Simulation summary

Task: estimate the GGA-PBEsol result for Zr5Sb3S (P63/mcm) (r2SCAN structure).
Answer: ballistic conductance per area (across the (0001) plane) 0.408 ×10¹⁵ S/m², ballistic conductance per area (across the (10-10) plane) 0.254 ×10¹⁵ S/m², ballistic conductance per area (across the (11-20) plane) 0.260 ×10¹⁵ S/m² and ballistic conductance per area (across the (10-11) plane) 0.366 ×10¹⁵ S/m²

Q: What does ωB97M-V//r²SCAN+rVV10 give for acetic acid adsorbed on hydroxylated α-Al2O3(0001), with 15.3 bridging OH per nm² (coverage 0.73 per nm², intact) (remark: not checked against measurements)?
A: The adsorption energy (negative if bound) is -0.95 eV.

Q: What does RPBE on rescaled r²SCAN geometries give for a free-standing 0.57 nm diameter [100] nanowire of Ag (Fm-3m) (6 atoms per unit cell) (remark: not checked against measurements)?
A: The excess energy over the bulk crystal (0 K) is 0.568 eV/atom and the excess energy per nominal surface area (0 K) is 0.71 J/m².

Task: estimate the RPBE//r²SCAN+rVV10 result for a-SiO2 with surface OH (rearranged structure) after OH → Cl exchange at 4.1 sites/nm² (1.45 nm² surface cell) (remark: a rebuilt layer, which a real surface needn't reach; one patch of a glass that a learned potential made).
Answer: shift of the vacuum level from the unmodified surface (against the potential deep in the slab) 0.64 eV

Q: What does rev-vdW-DF2 give for conversion of surface-bound cyclo[C(CHC)CHCHCHCHCH] to cyclo[C(CHC)CHCCHCHCH] by O adatoms, with OH* as co-product, on Ru(10-11) (remark: close to its periodic image, so may depend on the cell's size)?
A: The C-H distance in the transition state (breaking bond) is 1.46 Å, the H-O distance in the transition state (forming bond) is 1.24 Å, the magnitude of the transition state's imaginary frequency (rigid slab) is 1563 cm-1, the net Bader charge on the adsorbate in the transition state is -1.62 e and the zero-point correction to the forward barrier is -0.16 eV.

Q: What does r²SCAN ΔSCF on r²SCAN+rVV10 geometries give for a C atom (in C4H10Al; bonded to 3 H and C; one of 2 alike) of the adsorbed product of the step Si-H* + AlEt3 → Si-AlEt2* + C2H6 on Si(100)-(2×1), with one H on each dimer atom (coverage 0.85 per nm²) (remark: not checked against measurements; the product may have lower forms)?
A: The core-level C 1s binding-energy shift (relative to C bonded to 3 H and C in gaseous AlEt3) is -0.86 eV, the initial-state part of the C 1s shift (relative to C bonded to 3 H and C in gaseous AlEt3) is 0.41 eV and the final-state (screening) part of the C 1s shift (relative to C bonded to 3 H and C in gaseous AlEt3) is -1.27 eV.

Q: What does harmonic transition-state theory on RPBE//rev-vdW-DF2 give for the reaction Mo((CH3)3CN)2* → Mo(CH3C(CH2)(CH3)N)((CH3)3CN)* + H* on Mo(321)?
A: The log10 of the forward rate constant in s⁻¹ (200 °C) is 8.8, the log10 of the forward rate constant in s⁻¹ (300 °C) is 9.5, the log10 of the forward rate constant in s⁻¹ (400 °C) is 10.0 and the log10 of the backward rate constant in s⁻¹ (300 °C, per site at unit coverages) is -0.2.

Task: estimate the r²SCAN+rVV10 result for polar orthorhombic (Pca21) HfO2 with Ti on 6.25% of the cation sites ((111) film, +3% biaxial strain, Hf30Ti2O64 SQS cell, single domain, axis 1 = long axis, axis 3 ∥ P (fluorite reference)) (remark: linear only in small strains).
Answer: clamped-ion piezoelectric constant e33 0.56 C/m², internal-strain part of the piezoelectric constant e33 -3.79 C/m² and clamped-ion elastic constant C33 438 GPa

Q: What does r²SCAN give for an O atom (bonded to 3 Ga; 2.79 Å from the defect) at an O vacancy (charge +2; the missing O was bonded to 3 Ga; nearest metals Ga at 2.6 Å, Ga at 2.8 Å, Ga at 2.8 Å, Ga at 3.0 Å and Ga at 3.2 Å) in amorphous form of Ga2O3 (remark: not checked against measurements; a learned potential made the glass; without the cell's charged background, about 0.2 eV higher per unit of positive charge; with the core hole its sign may differ)?
A: The initial-state O 1s binding-energy shift (relative to its element's mean in the defect-free film) is 0.48 eV and the initial-state O 1s binding-energy shift (relative to the same atom without the defect) is 0.19 eV.

Task: estimate the transition-state theory on HSE06-D3(BJ)//r²SCAN+rVV10 result for the reaction C6H5S* + H* → PhSH at a full inhibitor layer of benzenethiol (bound by PhSH + NH2* → C6H5S* + NH3; 3.4 per nm²) on a-Si3N4 with 4.3 NH2/nm² and 4.3 NH/nm² (1.16 nm² supercell) (remark: r2SCAN+rVV10 missed its lab check on layers' densities and losses; from a constrained structure, not a true saddle; its edge-sharing tetrahedra may be unusually reactive; one patch of a glass that a learned potential made; the loss may only thin the layer; the slab has a lower form; with estimated vibrations).
Answer: log10 of the net rate per site in s⁻¹, ignoring competing reactions (150 °C) -28.1, log10 of the net rate per site in s⁻¹, ignoring competing reactions (250 °C) -19.2, log10 of the net rate per site in s⁻¹, ignoring competing reactions (350 °C) -13.1 and log10 of the net rate per site in s⁻¹, ignoring competing reactions (450 °C) -8.8

Q: What does r²SCAN + harmonic transition-state theory give for an N atom with a dangling bond and two back bonds to Si near the boundary between nitridated SiO2 and the (001) Si substrate (1.9 Å into the amorphous SiO2 from interface 2, total charge 0, reaction: N-H → bare N + H on a nearby anion) (remark: one path at one site in one model; only H's modes are counted; no tunnelling; not checked against measurements)?
A: The kinetic isotope effect on the forward rate, hydrogen over deuterium (at 125 °C) is 3.5, the kinetic isotope effect on the forward rate, hydrogen over deuterium (at 400 °C) is 2.3, the kinetic isotope effect on the reverse rate, hydrogen over deuterium (at 125 °C) is 3.3 and the kinetic isotope effect on the reverse rate, hydrogen over deuterium (at 400 °C) is 2.2.

Task: estimate the HSE06-D3(BJ)//r²SCAN+rVV10 result for the etch step (*GeH)(*Si)2SiF + HF(g) → (*Si)2SiF2 + *GeH2 (HF breaking the Si-Ge dimer bond) on H/Si0.5Ge0.5(100)-(2×1) at a coverage of one H on each dimer atom (reacting Si initially bonded to F (1.62 Å), Si (2.35 Å), Si (2.36 Å) and Ge (2.46 Å), breaking the 2.46 Å bond, cell area 1.22 nm²) (remark: not checked against measurements; one random arrangement of the alloy).
Answer: adsorption energy before reaction (negative if bound) -0.34 eV and reaction energy (from the separated reactants to the product) -1.33 eV